Calculated properties

(110) B2 cobalt aluminide surface, 7.9 Å film / PET-OMat-S (machine-learned potential) / surface energy: 2.1 J m-2
alpha-cristobalite-like CO2 (space group P41212), (100) surface, 8.0 Å film / DFT-r2SCAN / surface energy: 0.1 J m-2
CsCl-type SiRu (space group Pm-3m), (110) surface, 10.3 Å film / DFT-r2SCAN / surface energy: 1.7 J m-2
RuIr5 (space group C2/m), (100) surface, 6.6 Å film / DFT (LDA) / surface energy: 2.9 J m-2